DFT results

DFT (r2SCAN) gives zincblende CdTe (#216) (+1.6% [110] uniaxial strain, lateral dimensions fixed) a lowest optical phonon at the zone centre (negative if imaginary) of 131.5 cm⁻¹. MACE-MPA-0 (machine-learned potential) gives Mn$_{2}$N (#194) (biaxial ε$_{∥}$ = +2.4%, (0001) plane) a lowest optical phonon at the zone centre (negative if imaginary) of 102.0 cm⁻¹. PET-MAD-S 1.6 (machine-learned potential) gives ZnSiN2 (R3m) a lowest optical phonon at the zone centre (negative if imaginary) of 181.8 cm⁻¹. GFN1-xTB (tight binding) gives Ge$_{5}$Si$_{3}$ (#38) a lowest optical phonon at the zone centre (negative if imaginary) of 57.01 cm⁻¹. MACE-MPA-0 (machine-learned potential) predicts that rhombohedral V$_{2}$O$_{3}$ (biaxial ε$_{∥}$ = -1%, (10$\bar{1}$0) plane) has a lowest optical phonon at the zone centre (negative if imaginary) of 162.6 cm⁻¹. DFT-PBEsol predicts that V$_{2}$FePd$_{5}$ (#139) (constrained to the Co$_{2}$FePd$_{5}$ lattice) has a lowest optical phonon at the zone centre (negative if imaginary) of 114.7 cm⁻¹. DFT-PBEsol predicts that ScCuSe$_{2}$ (#62) has a lowest optical phonon at the zone centre (negative if imaginary) of 46.71 cm⁻¹. DFT-PBEsol gives Hf$_{2}$Ir$_{2}$BiSb (#115) a lowest optical phonon at the zone centre (negative if imaginary) of 92.77 cm⁻¹.